Calculated properties

- freestanding ZrO$_{2}$ membrane with (001) faces and 6 cation layers, derived from the polar oIII polymorph (Pca2_1), Sn-doped in the outermost cation plane of the negative polar face, 1 Zr replaced per 1×2 cell of 53 Å², 2 H⁺ per cell added to that face and 2 OH⁻ to the positive face, polar axis c: PBEsol on r2SCAN+rVV10 geometries (remark: the same calculation in r2SCAN+rVV10 missed its lab check) segregation energy from the film's middle (negative if favorable) -0.227 eV per Sn